DFT results

formula  symmetry  case  method  remark  result
tetragonal MgAg₂Cu (100) surface  I4/mmm  4.0 Å thick film  TM  doubtful  density of states within about 0.2 eV of the Fermi level 0.458 states/eV per atom
tetragonal MnGa₃ (100) surface  P4₂/mnm  6.2 Å thick film  hybrid DFT (HSE06)  -  density of states within about 0.2 eV of the Fermi level 0.422 states/eV per atom; spin polarisation near the Fermi level 16.67 %; largest spin moment on one atom 3.845 μB